DFT results

We ran HSE06 on interstitial Cu at the Σ5 (310)[001] symmetric tilt grain boundary in diamond-cubic Si (charge 0, one solute atom per 0.94 nm²) (remark: not checked against measurements) and found that its solute trapping energy at the most stable trap site relative to an interstitial site in bulk Si, negative if trapped is -0.40 eV.
When the gas-phase reaction TiCl3(hmds) → TiCl3 + hmds (hmds: bis(trimethylsilyl)amido) is calculated with PBE0-D3(BJ) (remark: not checked against measurements), the enthalpy of bond dissociation at 298 K is 355.3 kJ mol⁻¹ and the entropy of reaction at 298 K and 1 bar is 216 J/(mol K).
When a C atom (in C2H6ClSi; bonded to 3 H and Si) of reacted SiMe2Cl2 (split into C2H6ClSi (on Ru) and Cl (on Ru)) on adsorbate-free Ru(0001) (at a coverage of 0.99/nm²) is calculated with r2SCAN ΔSCF on r2SCAN+rVV10 geometries (remark: not checked against measurements; other products may be lower), the core-level C 1s binding-energy shift (relative to C bonded to 3 H and Si in gaseous SiMe2Cl2, after adding the adsorbate-free surface's work function) is -1.70 eV, the initial-state part of the C 1s shift (relative to C bonded to 3 H and Si in gaseous SiMe2Cl2, after adding the adsorbate-free surface's work function) is 0.37 eV and the final-state (screening) part of the C 1s shift (relative to C bonded to 3 H and Si in gaseous SiMe2Cl2, after adding the adsorbate-free surface's work function) is -2.07 eV.
When an adsorbed Si monomer on ML 1T-HfS2 is calculated with rev-vdW-DF2 (remark: the same calculation in r2SCAN+rVV10 missed its lab check on barriers), the adatom migration barrier for hopping in the most favourable direction is 0.513 eV.
We ran ωB97M-V//ωB97X-D3(BJ) on bond scission in a free HfCl4(AsH3) molecule to form HfCl4 and AsH3 (remark: not checked against measurements) and found that its BDE at 0 K is 0.27 eV.
We ran r2SCAN on W incorporated on the Al sublattice (WAl) in CuAu-ordered Ga0.5Al0.5As (ordered phase of the alloy) and found that its nearest-neighbour W–As distance, charge state +1 is 2.47 angstrom, its displacement of W from the lattice site in charge state +1 is 0.02 angstrom, its nearest-neighbour W–As distance, charge state 0 is 2.45 angstrom, its displacement of W from the lattice site in charge state 0 is 0.02 angstrom, its nearest-neighbour W–As distance, charge state -1 is 2.43 angstrom and its displacement of W from the lattice site in charge state -1 is 0.01 angstrom.
When tricarbonyl(trimethylenemethane)ruthenium adsorbed on a full inhibitor layer of pyrrole (bound by pyrrole → C4H4N* + ½ H2; 3.9 per nm²) on clean TiN(100) (supercell area 1.78 nm², p_gas = 10 Pa) is calculated with transition-state theory on rev-vdW-DF2//r2SCAN+rVV10 (remark: not checked against measurements; its electronic state is in doubt; with estimated vibrations), the lg θ_eq for molecular adsorption at 250 °C, with no reactions considered is -7.3.
We ran r2SCAN-D4//ωB97X-D3(BJ) on the gas-phase dissociation PdMe2 → PdMe + CH3 (remark: not checked against measurements) and found that its BDE at 0 K is 2.21 eV.